a-Si$_3$N$_4$ with 4.3 NH$_2$/nm² and 4.3 NH/nm², reaction Mo(CO)6 → MoC6O6(NH2)* (in which the surface's Si-N bond parts, with what it took from the surface in brackets) at a full inhibitor layer of methanesulfonic acid (bound by MeSO3H + NH2* → CH3SO3* + NH3; 3.4 per nm²), 1.16 nm² surface unit cell by optB88-vdW//r2SCAN+rVV10 (remark: not checked against measurements; its edge-sharing tetrahedra may be unusually reactive; one patch of a glass that a learned potential made; the slab has a lower form) -> ΔE$_r$ for forming the adsorbed products from the non-interacting reactants 0.28 eV
gaseous BCl3(NH3), name: amminetrichloroboron by ωB97X-D3(BJ) -> net atomic charge of boron in the Hirshfeld scheme 0.08 e, Hirshfeld partial charge on each chlorine atom -0.17 e, net Hirshfeld charge on coordinated NH₃ 0.43 e
bare Mo(110), MoCl5 adsorbed on a full inhibitor layer of acetylacetone (enol) (bound by Hacac → C5H7O2* + ½ H2; 3.3 per nm²), less one molecule per cell,, 1.54 nm² cell by r2SCAN+rVV10 -> d$_{min}$(Cl_molecule–Mo_surface) 2.42 Å, Δz of the precursor's Mo from the undisturbed layer's top heavy atom, positive above it 0.4 Å, Q$_{Bader}$(adsorbate) -1.38 e
the reaction Al(CH3CH(CH2)CH3)3Cl* + Ta(CH3)3Cl* → Al(CH3CH(CH2)CH3)2Cl* + Ta(CH3CH(CH2)CH3)(CH3)3Cl* on Al-terminated Al3Ta(110) by harmonic transition-state theory on optB88-vdW//rev-vdW-DF2 (remark: the same calculation in rev-vdW-DF2 missed its lab check on barriers; a pose with a barely broken bond is lower) -> log10 of the reverse rate constant in s⁻¹ at 300 °C, per site at unit coverages -1.5
sinoite (Si$_2$ON$_2$), Nb substitutional on Si by HSE06 (remark: a charge may not be stable; the carriers may be the host's own; this method missed its lab check) -> lowest charge state that is stable -3 e
gas-phase reaction SeH2 + NH3 → SeH(NH2) + H2 by transition-state theory on ωB97M(2)//PBE0-D3(BJ) (remark: not checked against measurements; the barrier from the reactants' complex may be much higher) -> log10 of the effective first-order rate constant in s⁻¹ for 100 Pa of coreactant at 200 °C -31.7, log10 of the effective first-order rate constant in s⁻¹ for 100 Pa of coreactant at 300 °C -25.7, log10 of the effective first-order rate constant in s⁻¹ for 100 Pa of coreactant at 400 °C -21.4
isolated Ag atom on defective free-standing ML 1T-ZrS$_2$ (one V_S, upper S sublayer) by rev-vdW-DF2 on r2SCAN+rVV10 geometries (remark: the same calculation in r2SCAN+rVV10 missed its lab check) -> E$_b$ at the lowest-energy site, relative to the free atom (positive = bound) 2.60 eV, E$_{TS}$ − E$_{free}$ atom for penetration through the sheet 0.15 eV, relative energy of the deepest site (zero: adatom on pristine sheet) -1.11 eV, transition-state energy of through-layer migration, adatom on the pristine layer as reference 1.64 eV
the reaction CH3N* → CH3* + N* on W(110) by r2SCAN+rVV10//rev-vdW-DF2 (remark: the same calculation in rev-vdW-DF2 missed its lab check) -> reaction barrier measured from the adsorbed reactant 1.67 eV
(101)-oriented α-cristobalite SiO$_2$ with a single-silanol surface concentration of 4.9 × 10¹⁴ cm⁻², C atom (in C4H12NSi; bonded to 3 H and Si; one of 2 alike) of the adsorbed product of the step O-H* + SiMe2(NMe2)2 → O-SiMe2(NMe2)* + HNMe2, surface coverage 0.61 nm⁻² by r2SCAN ΔSCF on r2SCAN+rVV10 geometries (remark: not checked against measurements; the product may have lower forms) -> C 1s binding energy shift relative to C bonded to 3 H and one Si in gas-phase SiMe2(NMe2)2 0.49 eV, initial-state contribution to ΔE$_B$(C 1s), referenced to the C site with one Si and 3 H neighbors in Si(CH3)2[N(CH3)2]2(g) 0.90 eV, core-hole screening component of the C 1s XPS chemical shift (relative to C with 3 H and one Si as bonded neighbors in SiMe2(NMe2)2 vapor) -0.41 eV
single Pb atom on a freestanding h-BN monolayer with a tetravacancy made by removing one nitrogen atom and its three nearest neighbours by RPBE on r2SCAN+rVV10 geometries (remark: not checked against measurements; leaving the opening costs more) -> through-sheet diffusion barrier from where the atom lands 0.17 eV
single Ru atom on S-deficient freestanding monolayer 1T-HfS$_2$, with a closest pair of S atoms removed from the top and bottom surfaces, in its adsorbed configuration by r2SCAN+rVV10 -> electrons lost by Ru according to Bader charge analysis -1.09 e, Hirshfeld moment on Ru 0.00 μ_B, net spin magnetization 0 μ_B, distance of closest approach between Ru and Hf atoms 2.48 Å
amorphous In-Ga-Zn oxide (In:Ga:Zn = 3:1:2), In atom (bonded to 6 O; 3.51 Å from the defect) at an O vacancy holding one H (charge +1; as H on metal; the missing O was bonded to 3 In and 1 Zn; nearest metals Zn at 1.8 Å, In at 2.1 Å, In at 2.5 Å, In at 2.6 Å and Zn at 3.6 Å) by r²SCAN (remark: such values missed their lab check, which had only other elements; a learned potential made the glass) -> ¹¹⁵In NQCC (C_Q) -81 MHz, EFG tensor asymmetry 0.79